a-Ga-Zn-O (cation ratio Ga:Zn = 1:1), O atom (neighbours Ga at 1.92 Å (which has 4 O), Ga at 1.94 Å (4 O), Ga at 2.02 Å (4 O), Zn at 2.05 Å (4 O); 3.96 Å from the defect) at an O vacancy (charge +2; the missing O was bonded to 2 Ga and 1 Zn; nearest metals Ga at 2.0 Å, Ga at 2.1 Å, Zn at 2.5 Å, Ga at 3.3 Å and Ga at 3.4 Å); r2SCAN ΔSCF (remark: not checked against measurements; a learned potential made the glass; without the cell's charged background, about 0.2 eV higher per unit of positive charge); O 1s core-level shift (CLS) from the mean O binding energy in the pristine film 1.00 eV
monoclinic HfO2(001) after fluorination, with 7.6 F atoms/nm² in bridge sites, Mo atom (bonded to 6 F, and to O of the surface) of intact adsorbed MoF6, adsorption density 0.95 nm⁻²; r2SCAN on r2SCAN+rVV10 geometries (remark: one of several forms of this termination; the surface is metastable, as it has a lower form; partly dissociated, with a bond stretched by over 18%; at best metastable, as a reacted form is lower; less sure, as electrons probably drifted into a level that the hole pulls down); Bader charge of Mo with the core hole (hole charge included) 2.79 e; Bader electrons gained by the adsorbate upon core-hole creation (overestimates the charge transfer) 0.68
a-InGaZnO (In:Ga:Zn = 3:1:1), O atom (bonded to 1 In, 1 Ga and 1 Zn at 1.82 to 2.16 Å), defect-free, melt-quenched sample 5; r²SCAN (remark: such values missed their lab check; a learned potential made the glass; the sign means little, as η is near 1); ¹⁷O quadrupolar coupling constant C_Q 5.41 MHz; ηQ 0.99
bixbyite In2O3 in Ia-3, C on O's site next to Ga on In's site, in its lowest form at each charge; HSE (remark: not checked against measurements); ε(+4/+3) − Ev 2.13 eV
α-cristobalite SiO2(101) surface with 4.9 single silanol groups/nm², reaction O-H* + Ge2H6 → O-GeH3* + GeH4 (first ligand exchange; GeH3 = germyl), computational cell spanning 1.63 nm^2; HSE06-D3(BJ)//r2SCAN+rVV10 (remark: not checked against measurements); reactant Ead (negative for exothermic adsorption) -0.45 eV; E(separated products) − E(separated reactants) 0.00 eV; E_rxn at the preferred site among those considered (non-interacting reactants to non-interacting products) -0.06 eV; net energy change for adsorption plus surface reaction, starting from separated reactants and excluding product desorption -0.29 eV; gaseous product desorption energy 0.29 eV
gaseous CoF(CO), name: carbonylfluorocobalt; binary-encounter-Bethe (BEB) theory on G0W0 levels//ωB97X-D3(BJ) (remark: not checked against measurements); total cross section for ionization by electron impact at 70 eV 7.74 Å²; total cross section for ionization by electron impact at 100 eV 8.18 Å²; total cross section for ionization by electron impact at 200 eV 7.54 Å²; total cross section for ionization by electron impact at 500 eV 5.11 Å²; total cross section for ionization by electron impact at 1000 eV 3.31 Å²
reaction Ti(N(CH3)2)2Cl2* → Ti(CH3NCH2)(N(CH3)2)Cl2* + H* on Al-terminated Al3Ti(110) precovered with 8.6 Cl per nm², periodic surface cell of 1.4 square nanometres; optB88-vdW//rev-vdW-DF2 (remark: the same calculation in rev-vdW-DF2 missed its lab check on clean surfaces' barriers; the surface itself rearranges; may include a further rebuilding of the surface; the layer is metastable); intrinsic activation energy of the surface step, from the adsorbed reactant 1.30 eV; energy of the activated complex relative to the reactant in the gas phase 0.41 eV
body-centered tetragonal NbO2 in I41/a, Ag interstitial, at the chemical-potential limit giving the lowest formation energy, Δμ(Ag) = 0 eV (elemental reference); r2SCAN with HSE06 band edges (remark: a lower state may be missing; not checked against measurements); formation energy at the VBM for charge state +1 4.03 eV; formation energy (EF = Eg/2) 4.78 eV
SiH3CH3* → SiH2CH3* + H* on Si-terminated PtSi(011) (b < a < c) with 17.7 Pt nm⁻² preadsorbed, periodic surface cell of 1.58 square nanometres; harmonic transition-state theory on RPBE//rev-vdW-DF2 (remark: an adsorbed state may be short-lived; it may split as it lands; no saddle was found on the path; the reactant is unbound in this method, so this means little); log10 of the forward rate constant in s⁻¹ at 200 °C 13.0; log10 of the forward rate constant in s⁻¹ at 300 °C 13.1; log10 of the forward rate constant in s⁻¹ at 400 °C 13.1
ordered Hf0.5Zr0.5O2 in Pc, F-on-O substitution complexed with a Sc-on-Hf substitution, polar orthorhombic phase, Hf and Zr in alternate (001) planes, charge +1, spin 1/2, on the O site with 2 Hf and 1 Zr at a mean 2.11 Å, about C1 symmetry, nucleus: Sc with 6 O at 2.07 to 2.25 Å and 1 F at 2.15 Å, part of the defect, 2.25 Å from the atom with the most spin; HSE (remark: not checked against measurements; a lower, rearranged state exists); ⁴⁵Sc quadrupolar coupling constant CQ 17.2 MHz; quadrupolar asymmetry parameter ηQ 0.24
a-In-Zn-O (cation ratio In:Zn = 2:1), O atom (bonded to 3 In and 1 Zn at 2.06 to 2.16 Å), defect-free, melt-quenched sample 5; HSE06 on r2SCAN geometries (remark: such values missed their lab check; a learned potential made the glass); ¹⁷O quadrupolar coupling constant C_Q 2.05 MHz
a-InGaZnO (In:Ga:Zn = 1:3:2), Zn atom (neighbours O at 1.90, 1.95, 2.00 and 2.03 Å; nearest metal Zn at 2.88 Å; 3.94 Å from the defect) at interstitial H (charge +1; as a hydroxyl; nearest metals Zn at 2.3 Å, Ga at 2.3 Å, Zn at 2.8 Å, Ga at 2.9 Å and Ga at 3.0 Å); r²SCAN (remark: not checked against measurements; a learned potential made the glass; includes a lasting rearrangement of the glass; without the cell's charged background, about 0.2 eV higher per unit of positive charge; with the core hole its sign may differ); initial-state Zn 1s binding energy relative to the average for zinc in the defect-free film 0.37 eV; initial-state chemical shift of the Zn 1s XPS binding energy from the same atom's defect-free value 0.33 eV